Formula, Space group, Theory, Remark, Hole effective mass mh* harmonically averaged over directions [m_e]
KGaSnS4, I-4, SCAN, -, 1.246
BaPb3O4, Cmmm, DFT (r2SCAN), doubtful, 0.170
SrMg3PbN4, Cm, MS-PBEl, doubtful, 1.771
Tl2TeCl4Br2, I4/mmm, DFT (PBEsol), -, 2.305